DFT results

The reaction Mo(CO)6 → Mo(CO)5* + CO on amorphous HfO₂ surface with 6.7 F atoms per nm² (supercell area of 1.19 nm²) was studied in r2SCAN+rVV10 (remark: one patch of a glass that a learned potential made; the slab has a lower form), where its q_Bader of the reacting F atom at the transition state equals -0.79 e, its q_Bader of the reacting Mo atom at the transition state equals 1.45 e and its q_Bader of the reacting C atom at the transition state equals 1.03 e.